Computed values

When orthorhombic Au14CrSb in Amm2 is calculated with r2SCAN, the chromium 3d occupation number per atom is 5.0, the normalized first moment of the occupied Cr 3d projected density of states about E_F is -1.55 eV, the gold 5d occupation number per atom is 9.8, the normalized first moment of the occupied Au 5d projected density of states about E_F is -4.34 eV, the antimony 5s occupation number per atom is 1.8 and the normalized first moment of the occupied Sb 5s projected density of states about E_F is -9.64 eV.

We ran r2SCAN+rVV10 on orthorhombic C12H12N2O2S2Zn in Fdd2 and found that its nitrogen 2p occupation number per atom is 2.9, its occupied N 2p band center relative to the valence band maximum is -7.09 eV, its hydrogen 1s occupation number per atom is 0.7, its occupied H 1s band center relative to the valence band maximum is -6.57 eV, its zinc 3d occupation number per atom is 10 and its occupied Zn 3d band center relative to the valence band maximum is -5.81 eV.

We ran r2SCAN on hexagonal Ni3Sc5 in P63/mcm and found that its scandium 3d occupation number per atom is 1.9, its normalized first moment of the occupied Sc 3d projected density of states about E_F is -1.67 eV, its nickel 3d occupation number per atom is 8.9 and its normalized first moment of the occupied Ni 3d projected density of states about E_F is -2.14 eV.

We ran r2SCAN on tetragonal MgPt12Y3 in P4/mmm and found that its yttrium 4d occupation number per atom is 2.2, its normalized first moment of the occupied Y 4d projected density of states about E_F is -3.38 eV, its platinum 5d occupation number per atom is 9.0 and its normalized first moment of the occupied Pt 5d projected density of states about E_F is -3.09 eV.

We ran r2SCAN+rVV10 on ZrSn2Cl8 in C2/m and found that its zirconium 4d occupation number per atom is 2.4, its tin 5s occupation number per atom is 1.9, its occupied Sn 5s band center relative to the valence band maximum is -4.30 eV, its tin 5p occupation number per atom is 1.3, its chlorine 3p occupation number per atom is 5.4 and its occupied Cl 3p band center relative to the valence band maximum is -2.27 eV.

We ran r2SCAN on hexagonal Al3FeGe2Sc3 in P-62m and found that its germanium 4s occupation number per atom is 1.3, its normalized first moment of the occupied Ge 4s projected density of states about E_F is -9.21 eV, its germanium 4p occupation number per atom is 3.3 and its normalized first moment of the occupied Ge 4p projected density of states about E_F is -3.14 eV.

When rhombohedral BiF6Ga in R-3 is calculated with r2SCAN, the bismuth 6s occupation number per atom is 1.9, the occupied Bi 6s band center relative to the valence band maximum is -6.82 eV, the bismuth 6p occupation number per atom is 0.9, the occupied Bi 6p band center relative to the valence band maximum is -3.84 eV, the gallium 4s occupation number per atom is 0.4 and the occupied Ga 4s band center relative to the valence band maximum is -5.92 eV.

We ran r2SCAN+U on Na2TlCrF8 in Cmmm and found that its fluorine 2p occupation number per atom is 5.6 and its occupied F 2p band center relative to the valence band maximum is -3.57 eV.

We ran r2SCAN on LaNiRhGaSb in P4/nmm and found that its antimony 5s occupation number per atom is 1.5, its normalized first moment of the occupied Sb 5s projected density of states about E_F is -10.27 eV, its antimony 5p occupation number per atom is 3.3 and its normalized first moment of the occupied Sb 5p projected density of states about E_F is -3.85 eV.

When tetragonal Br6CeKTl in P42nm is calculated with r2SCAN+rVV10, the potassium 3p occupation number per atom is 6.0, the occupied K 3p band center relative to the valence band maximum is -12.09 eV, the thallium 6s occupation number per atom is 1.9, the occupied Tl 6s band center relative to the valence band maximum is -3.09 eV, the thallium 6p occupation number per atom is 0.8 and the cerium 5d occupation number per atom is 2.0.

We ran r2SCAN+rVV10 on C7H6N4Zn in C2/c and found that its hydrogen 1s occupation number per atom is 0.7 and its occupied H 1s band center relative to the valence band maximum is -6.03 eV.

We ran r2SCAN on orthorhombic COSc2 in Pmmn and found that its scandium 3d occupation number per atom is 1.6, its normalized first moment of the occupied Sc 3d projected density of states about E_F is -2.84 eV, its carbon 2p occupation number per atom is 3.5, its normalized first moment of the occupied C 2p projected density of states about E_F is -1.60 eV, its oxygen 2p occupation number per atom is 5.0 and its normalized first moment of the occupied O 2p projected density of states about E_F is -5.11 eV.